* Cu2 Hf1 O4 Sn1 [Cm, #8]: rev-vdW-DF2 theoretical band gap 0.00 eV
* lutetium stannate [C2/m, #12]: PBEsol theoretical band gap 2.46 eV
* As1 I1 Mg1 Zn1 [P3m1, #156]: PBEsol theoretical band gap 0.47 eV
* ordered K$_{0.5}$Li$_{0.5}$Se [P6$_{3}$/mmc, #194]: HSE06@PBE theoretical band gap 1.62 eV